Simulation summary

- Mn2FeGa3 (space group C2/m), double counting: fixed, bands: pbesol, kelvin: 600: PBEsol+DMFT at 600 K with a fixed double counting magnetic-ion contribution to the states at the poorer edge of the DMFT gap (0 if there is no gap or a wide band sets it) 0.00 %
- La6Ir2O (space group P2_1/c): r²SCAN mass per unit volume 8.21 g/cc, signed distance to the hull of all other phases (positive above) 30 meV/atom, cohesive energy 5.65 eV/atom, total density of states (TDOS) at EF 0.74 per eV per atom
- Y2GaAs (space group Cmcm): r2SCAN with spin-orbit coupling E_inv (r2SCAN, negative for inverted bands) -2.23 eV
- CoNi3Si4 (space group Pm): r²SCAN modulus of rigidity 92 GPa, elastic modulus 237 GPa
- Sc3Au4Zn2 (space group Amm2): r²SCAN calculated band gap Eg 0.0 eV
- Ba3Ca2Si2N6 (11-2) surface (space group C2/c): r²SCAN surface energy per unit area 0.9 J/m²
- Ba3MgTaNbO9 (space group P3m1): r²SCAN modulus of rigidity 89 GPa, elastic modulus 221 GPa
- Ruddlesden-Popper Sr2ZrO4 (space group I4/mmm): HSE calculated band gap Eg 4.7 eV
- Cu5O2(AsO4)2 (space group P-1): r2SCAN+DMFT at 600 K magnetic-ion contribution to the states at the poorer edge of the DMFT gap (0 if there is no gap or a wide band sets it) 54 %
- cadmium hexafluorozirconate (space group Fm-3m): HSE calculated direct gap Eg^dir 8.60 eV
- RbHTeO3 (space group P-1): HSE calculated band gap Eg 4.6 eV
- Fe8Pt (space group I4/mmm): r²SCAN largest local moment 2.91 Bohr magnetons, μ0M 2.37 T, abs((N_↑ − N_↓)/(N_↑ + N_↓)) at EF 42 %, energy gain of the FM state over the most stable alternative spin configuration 195 meV per magnetic atom
- Sb2(SeO3)2(SeO4) (space group C2/c): G0W0 from r2SCAN minimum direct gap from r²SCAN-based G₀W₀ 6.16 eV, G₀W₀/r²SCAN gap difference Eg(direct) − Eg(fundamental) 0.11 eV
- chromium monogermanide (space group P2_13): r²SCAN net magnetization 0.0 μB per atom
- triclinic Na4P4O12·4H2O (100) surface: r2SCAN+rVV10 surface energy per unit area 0.4 J/m²
- CaCuBi (space group F-43m): the RPA on the rivals' mixture (on r2SCAN's orbitals) energy above the mixture of competing phases (RPA) -5 meV/atom
- HoVB4 (space group Pbam): r²SCAN atomic volume 10 Å3/atom
- Ti5Fe3 (space group P4/mmm): r²SCAN compression modulus 160 GPa
- PtIn (11-2) surface (space group C2/m): r²SCAN E_vac − EF 4.3 eV
- BYF (013) surface (space group I222): r²SCAN E_vac − E_VBM 8.5 eV
- KCuZnTe2 (space group I-4m2): r2SCAN+rVV10 E_form -0.6 eV/atom
- C15 CaPt2: the RPA on formation and cohesion (on r2SCAN's orbitals) atomisation energy per atom within the random phase approximation (RPA) 5.16 eV/atom, random-phase-approximation (RPA) formation energy -0.92 eV/atom
- KNa3Al4Si4O16 (space group P6_3): r2SCAN+rVV10 E_form -3.0 eV/atom
- Ga2SiSe (space group I-42d): r2SCAN+rVV10 compression modulus 66 GPa